Computed values

A Pt atom occupying a Si lattice site in 3C-SiC in F-43m (q = +2, without phonon-carrier scattering) was studied in HSE06 (partly with r2SCAN force constants) + T-matrix and Boltzmann transport (remark: the same calculation in r2SCAN missed its lab check on dopants that give free carriers; the defect's scattering is probably a little low; from a small supercell, whose images affect the defect strongly), where its lattice thermal conductivity at 300 K (1e17 defects/cm³) equals 535 W/(m K), its lattice thermal conductivity at 300 K (1e18 defects/cm³) equals 504 W/(m K), its lattice thermal conductivity at 300 K (1e19 defects/cm³) equals 389 W/(m K) and its lattice thermal conductivity at 300 K (1e20 defects/cm³) equals 172 W/(m K).